{"compound": "amorphous InGaZnO4 (cooled at 3 K/ps)", "system": "O atom (bonded to 3 In and 1 Ga at 1.83 to 2.34 Å), defect-free, quenched sample 3", "method": "r²SCAN", "remark": "such values missed their lab check; a learned potential made the glass", "¹⁷O quadrupole coupling C_Q (eQV_zz/h) [MHz]": -2.66, "quadrupole asymmetry parameter η": 0.75}